Within r²SCAN, a (2 1 1)-oriented V6IrSi surface [No. 210] is found to have a work function of 4.2 eV.

SrPdGa3 [No. 63] (face: (0 1 0)) was studied in r2SCAN, with faces that a learned potential relaxed and DFT didn't, where its E_f (5 nm NP, from slabs relaxed by MLIP, not DFT) equals -0.484 eV per atom.